Q: What does DD-PBE0 on HSE06 geometries give for Ca substituting for Hf adjacent to W substituting for Hf in monoclinic HfO2 in P2_1/c (charge -2, spin 1, about C1 symmetry, nucleus: Ca with 7 O at 2.20 to 2.42 Å, part of the defect, 3.29 Å from the atom with the most spin) (remark: the isotropic part lacks core polarization)?
A: The isotropic ⁴³Ca hyperfine coupling a is -0.78 MHz and the axial ⁴³Ca hyperfine coupling b (A∥ = a + 2b) is -0.16 MHz.

Q: What does r²SCAN on HSE06 geometries give for Al on Y's site next to Ca on Y's site in cubic Y2O3 in Ia-3 (charge 0, spin 1/2, on the Y site with 6 O at a mean 2.28 Å and the Y site with 6 O at a mean 2.28 Å, about C1 symmetry, nucleus: Ca with 6 O at 2.33 to 2.55 Å, part of the defect, 2.37 Å from the atom with the most spin) (remark: a lower, rearranged state exists; the isotropic part lacks core polarization)?
A: The isotropic ⁴³Ca hyperfine coupling a is 2.82 MHz and the axial ⁴³Ca hyperfine coupling b (A∥ = a + 2b) is -0.12 MHz.

Q: What does r²SCAN on HSE06 geometries give for Ca substituting for Ga adjacent to In substituting for Ga in gallium nitride (GaN) (charge 0, spin 1/2, about C1 symmetry, nucleus: Ca with 4 N at 2.20 to 2.26 Å, part of the defect, 2.26 Å from the atom with the most spin) (remark: the isotropic part lacks core polarization)?
A: The isotropic ⁴³Ca hyperfine coupling a is -1.41 MHz and the axial ⁴³Ca hyperfine coupling b (A∥ = a + 2b) is -6.42 MHz.